Simulation summary

Within HSE06, TlZn2I5 in C2 is found to have a mean electron effective mass of 0.85 electron masses.